r²SCAN+rVV10 predicts that melt-quenched amorphous Si39.3O24.9N35.8 (remark: a learned potential made the glass) has a specific mass of 2.79 g cm⁻³. r²SCAN+rVV10 gives amorphous In11Sn7Se82 (remark: a learned potential made the glass; this method failed its lab check; its conductivities tend to be low) a κ_AF at 100 K of 0.131 W/m·K, a κ_AF at 150 K of 0.137 W/m·K, a κ_AF at 200 K of 0.140 W/m·K, a κ_AF at 250 K of 0.141 W/m·K, a κ_AF at 400 K of 0.142 W/m·K and a κ_AF at 500 K of 0.143 W/m·K. r²SCAN+rVV10 predicts that melt-quenched amorphous In27.3Si8.2Zn3.5O60.9 (remark: a learned potential made the glass) has a mean Born effective charge of indium of 3.25 e, a mean Born effective charge of oxygen of -2.02 e, a mean Born effective charge of silicon of 3.24 e and a mean Born effective charge of zinc of 2.15 e. r²SCAN+rVV10 predicts that melt-quenched amorphous Zn27.6W7.6Sn4.8O60 (remark: a learned potential made the glass) has an electronic dielectric constant ε_el of 4.08 and a static relative permittivity of 15.5.